DFT results

Within HSE, a (001) slab of NaPoSe₂ (I4₁/amd) (11.9-Å-thick slab) (remark: doubtful: it includes the strain energy of another functional's geometry) is found to have a surface energy per unit area of 0.25 J/m². Pd₄Te (P4̄2₁c) was studied in MACE-MPA-0 (machine-learned potential), where its E_f equals -0.18 eV per atom.